First-principles data

We ran GAM on CuHg2GaTe2S2 [#1] and found that its energy of mixing from CuHg2GaTe4 and CuHg2GaS4 in the I-4 structure is 23.91 meV/atom.